Task: estimate the RPBE result for MnPdAs (P-62m).
Answer: theoretical energy band gap 0.00 eV

Q: What does HSEsol give for CsScMo₂O₈ (P-3m1) (-1% uniaxial strain parallel to [1-100])?
A: The theoretical energy band gap is 5.08 eV.